{"formula": "PdCo5", "sg": "P-6m2", "case": "-2.4% biaxial strain in the (11-20) plane", "xc": "PBE", "average DOS within approximately ±0.2 eV of the Fermi level [states/eV per atom]": 0.906, "spin polarisation of the electronic states near the Fermi level [%]": -65.79, "maximum spin magnetic moment on a single atom [Bohr magnetons]": 1.743, "average in-plane stress (tensile positive) [GPa]": -8.252}
{"formula": "bismuth ruthenium iron oxide Bi₂RuFeO₆", "sg": "R3, No. 146", "case": "+3% uniaxial strain along [0001], other dimensions held", "xc": "LDA", "average DOS within approximately ±0.2 eV of the Fermi level [states/eV per atom]": 0.780, "spin polarisation of the electronic states near the Fermi level [%]": 20.82, "maximum spin magnetic moment on a single atom [Bohr magnetons]": 3.563}
{"formula": "Pt₂Ni₃Ge₂Si₃", "sg": "P3m1, No. 156", "case": "at 6 GPa", "xc": "PBEsol", "average DOS within approximately ±0.2 eV of the Fermi level [states/eV per atom]": 0.437}
{"formula": "Zr₂CS MAX phase", "case": "at 7.5 GPa", "xc": "LDA", "average DOS within approximately ±0.2 eV of the Fermi level [states/eV per atom]": 0.184}
{"formula": "In₂NP", "sg": "P-3m1, No. 164", "xc": "WC", "average DOS within approximately ±0.2 eV of the Fermi level [states/eV per atom]": 0.401}
{"formula": "titanium gallium antimonide Ti₆GaSb", "sg": "P-6m2, No. 187", "case": "at 5 GPa", "xc": "r²SCAN+rVV10", "average DOS within approximately ±0.2 eV of the Fermi level [states/eV per atom]": 0.905}
{"formula": "SnTiSe2Te2", "sg": "P3m1", "xc": "rev-vdW-DF2", "average DOS within approximately ±0.2 eV of the Fermi level [states/eV per atom]": 0.553}
{"formula": "Hf₂TiCN₂", "sg": "Imm2, No. 44", "case": "+2.25% biaxial strain in the (001) plane", "xc": "PBEsol", "average DOS within approximately ±0.2 eV of the Fermi level [states/eV per atom]": 0.320, "strain energy per atom [meV atom⁻¹]": 18.90, "average in-plane stress (tensile positive) [GPa]": 12.26}
{"formula": "TiTaGeSi3", "sg": "C2", "case": "-3.6% biaxial strain in the (100) plane, other dimensions held", "xc": "PBE", "average DOS within approximately ±0.2 eV of the Fermi level [states/eV per atom]": 0.246, "strain energy per atom [meV atom⁻¹]": 52.08, "average in-plane stress (tensile positive) [GPa]": -16.87}
{"formula": "intermetallic Ag₅InSn₂", "sg": "Pmm2, No. 25", "case": "at 2 GPa", "xc": "SCAN", "average DOS within approximately ±0.2 eV of the Fermi level [states/eV per atom]": 0.245}
{"formula": "palladium platinum telluride PdPtTe₂", "sg": "P-3m1, No. 164", "xc": "revPBE", "average DOS within approximately ±0.2 eV of the Fermi level [states/eV per atom]": 0.505}
{"formula": "intermetallic HfTa₂Fe", "sg": "P4/mmm, No. 123", "xc": "LDA", "average DOS within approximately ±0.2 eV of the Fermi level [states/eV per atom]": 0.883, "Fermi-surface average of v_F [10⁵ m/s]": 3.534, "spin polarisation of the electronic states near the Fermi level [%]": 0.09, "maximum spin magnetic moment on a single atom [Bohr magnetons]": 0.545}
{"formula": "In2AsSb", "sg": "R-3m", "case": "-1% biaxial strain in the (10-10) plane", "xc": "PBE", "average DOS within approximately ±0.2 eV of the Fermi level [states/eV per atom]": 0.543, "strain energy per atom [meV atom⁻¹]": 1.201, "average in-plane stress (tensile positive) [GPa]": -0.684}
{"formula": "MoReSe₃S", "case": "2D sheet, +2.4% uniaxial strain along a shortest lattice vector, other dimensions held", "xc": "LDA", "average DOS within approximately ±0.2 eV of the Fermi level [states/eV per atom]": 0.561}
{"formula": "TaSbS₅", "sg": "I4mm, No. 107", "xc": "PBEsol", "average DOS within approximately ±0.2 eV of the Fermi level [states/eV per atom]": 0.429}
{"formula": "SrMgNb2O6", "sg": "P4/mmm", "xc": "PBEsol", "average DOS within approximately ±0.2 eV of the Fermi level [states/eV per atom]": 0.315}
{"formula": "Ba3Al2Sn2", "sg": "Immm", "xc": "rVV10", "average DOS within approximately ±0.2 eV of the Fermi level [states/eV per atom]": 0.387}
{"formula": "WSiC2", "sg": "R3m", "xc": "PBE", "average DOS within approximately ±0.2 eV of the Fermi level [states/eV per atom]": 0.405, "Fermi-surface average of v_F [10⁵ m/s]": 3.353}
{"formula": "intermetallic Ir₂Pd₃", "sg": "Immm, No. 71", "case": "+3.6% shear strain between [001] and [100]", "xc": "PBE", "average DOS within approximately ±0.2 eV of the Fermi level [states/eV per atom]": 1.337}
{"formula": "hafnium tungsten nitride HfWN₂", "sg": "P-6m2, No. 187", "case": "+1% biaxial strain in the (10-10) plane", "xc": "LDA", "average DOS within approximately ±0.2 eV of the Fermi level [states/eV per atom]": 0.170, "Fermi-surface average of v_F [10⁵ m/s]": 2.904, "strain energy per atom [meV atom⁻¹]": 4.625, "average in-plane stress (tensile positive) [GPa]": 6.901}
{"formula": "CuFeP", "sg": "P-62m", "case": "at 2 GPa", "xc": "vdW-DF", "average DOS within approximately ±0.2 eV of the Fermi level [states/eV per atom]": 0.499, "spin polarisation of the electronic states near the Fermi level [%]": 7.31, "maximum spin magnetic moment on a single atom [Bohr magnetons]": 1.970}
{"formula": "RuCo", "sg": "Cmmm", "xc": "r2SCAN", "average DOS within approximately ±0.2 eV of the Fermi level [states/eV per atom]": 1.022, "Fermi-surface average of v_F [10⁵ m/s]": 4.704, "spin polarisation of the electronic states near the Fermi level [%]": -23.84, "maximum spin magnetic moment on a single atom [Bohr magnetons]": 2.070}
{"formula": "WAl3", "sg": "I4/mmm", "xc": "RPBE+SOC", "average DOS within approximately ±0.2 eV of the Fermi level [states/eV per atom]": 0.699, "Fermi-surface average of v_F [10⁵ m/s]": 3.545}
{"formula": "intermetallic Zr₄PtZn", "sg": "C2/m, No. 12", "case": "+2% uniaxial strain along [100]", "xc": "WC", "average DOS within approximately ±0.2 eV of the Fermi level [states/eV per atom]": 0.696}